Computed values

OH-terminated α-cristobalite SiO₂(101) bearing 4.9 single Si–OH groups per square nanometer, O atom (in CH3AlClO3; bonded to O and C; accepting an H bond from O) of the adsorbed product of the step O-AlMeCl* + O3 → O-AlCl(CH2-OOOH)* (earlier: AlMe2Cl monomer binds at O-H and loses Me as CH4), adsorbate coverage of 0.61 per nm² | r2SCAN ΔSCF on r2SCAN+rVV10 geometries (remark: its lab check passed, but had no case like this; the product may have lower forms) | O 1s BE (vs. E_vac of the adsorbate-free surface, one-point calibration to experiment): 539.90 eV | O 1s CLS relative to the substrate component: 1.92 eV | O 1s core-level shift excluding final-state screening, relative to the same line of the substrate: 2.26 eV | final-state contribution to the O 1s core-level shift relative to the substrate peak: -0.34 eV
beta-Si3N4 in P63/m, interstitial Fe, neutral, 2 unpaired electrons | DFT-PBEsol (remark: rough, as an atom is too loosely held to be harmonic) | k_stretch(Fe–N) for the 6 nearest N atoms: 0.2 eV/Å²
gaseous Bi(SH), name: (sulfanyl)bismuth | G0W0@ωB97X-D3(BJ)//ωB97X-D3(BJ) (remark: not checked against measurements) | BE of occupied level 7 (levels counted from the highest, degeneracies grouped): 13.8 eV | BE of occupied level 8 (levels counted from the highest, degeneracies grouped): 17.0 eV | BE of occupied level 9 (levels counted from the highest, degeneracies grouped): 18.7 eV | BE of occupied level 10 (levels counted from the highest, degeneracies grouped): 22.3 eV
amorphous mixed oxide of indium, gallium and zinc in the atomic proportions 1:4:1, O atom (bonded to 1 In, 1 Ga and 2 Zn; 2.88 Å from the defect) at an O vacancy holding one H (charge -1; as H on metal; the missing O was bonded to 1 In, 1 Ga and 1 Zn; nearest metals Zn at 2.2 Å, Ga at 2.2 Å, In at 2.5 Å, Ga at 2.8 Å and Zn at 3.1 Å) | LAK on r2SCAN geometries (remark: such values missed their lab check; a learned potential made the glass; it may ionize in a larger cell; metals trap two of the electrons, and in HSE06 such forms are almost never as stable as charge +1) | ¹⁷O quadrupolar coupling constant C_Q: 1.86 MHz
amorphous mixed oxide of indium, gallium and zinc in the atomic proportions 2:3:1, O atom (bonded to 3 In; 2.62 Å from the defect) at an O vacancy with one H 3.4 Å away (charge -1; as H on metal; the missing O was bonded to 2 In, 1 Ga and 1 Zn; the metals nearest to the vacant site are In at 1.5 Å, In at 1.8 Å, In at 2.6 Å, In at 2.8 Å and Ga at 3.4 Å) | DFT (r2SCAN) (remark: not checked against measurements; a learned potential made the glass; metals trap two of the electrons, and in HSE06 such forms are almost never as stable as charge +1; without the cell's charged background, about 0.2 eV higher per unit of positive charge; with the core hole its sign may differ) | initial-state O 1s core-level binding energy shift relative to the O average in the defect-free film: -0.54 eV | O 1s binding energy shift in the initial-state approximation, relative to the same atom without the defect: 0.20 eV
zinc-blende boron nitride, nitrogen-on-boron antisite (N_B), net magnetization 1 μB (q = +1), 0 μB (q = 0) | DFT (r2SCAN) | mass-weighted structural difference ΔQ = (Σ m_i ΔR_i²)^½ between charge states +1 and 0: 0.97 amu^½ Å | largest single-atom relaxation between charge states +1 and 0: 0.23 Å
m-zirconia, lanthanum–hydrogen complex (La_Zr–Hᵢ), charge +1, spin 1/2, about C1 symmetry, nucleus: Zr with 7 O at 2.03 to 2.32 Å, 3.95 Å from the atom with the most spin | r2SCAN on HSE06 geometries (remark: a lower, rearranged state exists; the isotropic part lacks core polarization; in a test radical the isotropic part was over 25% off the all-electron value) | anisotropic component (A∥ − A_iso)/2 of the ⁹¹Zr hyperfine tensor: -4.16 MHz
amorphous In-Zn-O with In:Zn = 1:2, Zn atom (neighbours O at 1.94, 1.94 and 1.98 Å; H at 1.81 Å; nearest metal Zn at 2.73 Å; 1.81 Å from the defect) at an O vacancy holding one H (charge +1; as H on metal; the missing O was bonded to 4 Zn; nearest metals Zn at 1.9 Å, Zn at 1.9 Å, Zn at 2.0 Å, Zn at 2.5 Å and Zn at 3.5 Å) | r2SCAN ΔSCF (remark: not checked against measurements; a learned potential made the glass; without the cell's charged background, about 0.2 eV higher per unit of positive charge) | Zn 2p core-level shift (CLS) from the mean Zn binding energy in the pristine film: 0.47 eV